| crystal | symmetry | system | functional | remark | result |
|---|---|---|---|---|---|
| trigonal BaCN2 | P3121, No. 152 | - | r2SCAN | - | Bader volume averaged over Ba sites 25.0 Å^3; Bader volume averaged over C sites 6.7 Å^3; Bader volume averaged over N sites 17.4 Å^3 |
| tetragonal Pt5Sc4Y | P4/mmm, No. 123 | - | r2SCAN | - | per-atom electron population of the occupied Y(4d) states 2.1; barycentre of the filled part of the Y 4d band referenced to the Fermi energy -2.90 eV; per-atom electron population of the occupied Sc(3d) states 1.8; barycentre of the filled part of the Sc 3d band referenced to the Fermi energy -3.09 eV; per-atom electron population of the occupied Pt(5d) states 9.0; barycentre of the filled part of the Pt 5d band referenced to the Fermi energy -3.76 eV |
| Sr2Rh4GaSb3 | P-4m2 | 121Sb Mössbauer spectrum | r2SCAN | - | average Mössbauer isomer shift (IS) referenced to InSb 1.79 mm/s |
| monoclinic MnTe6Ti2 | C2/m, No. 12 | - | HSE06 | - | calculated E_gap 0.00 eV |
| tetragonal CrPd5Te | P4/mmm, No. 123 | - | r2SCAN | - | NN Pd–Te separation 2.68 Å; NN Cr–Pd separation 2.77 Å; nearest-neighbour Pd–Pd distance 2.77 Å |
| triclinic AsK2S4Sr | P1, No. 1 | - | r²SCAN+rVV10 | - | mean atomic volume 28.1 Å³/atom |
| rhombohedral FrSe2Yb | R-3m, No. 166 | - | HSE06 | - | calculated Eg^dir 1.70 eV |
| alpha-Cu4Ti | - | - | r2SCAN | metallic, and in good metals electrons carry most of the heat | κel at 300 K from the Wiedemann–Franz relation 38 W m⁻¹ K⁻¹; bulk modulus divided by modulus of rigidity 2.86; speed of longitudinal sound waves 5.37 km/s; transverse speed of sound 2.62 km/s; mean acoustic wave velocity 2.94 km/s; Debye temperature 379 K; minimal lattice thermal conductivity (k_min) 1.1 W m⁻¹ K⁻¹ |
| trigonal O6Rb3Sb2Y | P-3m1, No. 164 | - | r2SCAN | - | effective mass of electrons 0.96 m_0 |
| trigonal Co2Sc3 | P-3m1, No. 164 | - | r2SCAN | - | net magnetic moment μ 0.00 μB per atom |
| rhombohedral B2Cs2HfO6 | R-3m, No. 166 | - | r²SCAN+rVV10 | - | hull distance 0.0 meV atom⁻¹; E_coh 6.31 eV per atom; ρ 5.57 g/cm^3; spin-orbit-corrected formation energy per atom -2.862 eV per atom |
| tetragonal CrFSe2Si | P4/mmm, No. 123 | - | r2SCAN | - | per-atom electron population of the occupied F(2p) states 5.4; barycentre of the filled part of the F 2p band referenced to the Fermi energy -8.15 eV |
| monoclinic C9H6F3NOS | P21, No. 4 | - | r²SCAN+rVV10 | - | elastic constant C46 -2.0 GPa |
| tetragonal CaGeIrSi2 | I4mm, No. 107 | - | r2SCAN | - | small-sphere absorption in water over the 400–700 nm range 17 μm²/μm³; small-sphere absorption in water over the 700–1350 nm range 5.2 μm²/μm³ |
| orthorhombic Al2B2Mn5 | Cmce, No. 64 | - | r2SCAN | - | unscreened plasma frequency 1.86 eV; Fermi velocity vF (rms) 2.02 ×10⁵ m/s; resistivity–mean free path product (ρλ) 30.9 ×10⁻¹⁶ Ω m²; plasma frequency along the direction where it is lowest 1.35 eV; ωp,max 2.14 eV; ρ0λ along the best axis 25.1 ×10⁻¹⁶ Ω m² |
| triclinic C17H13ClO6 | P-1, No. 2 | - | r²SCAN+rVV10 | - | calculated Eg^dir 4.05 eV |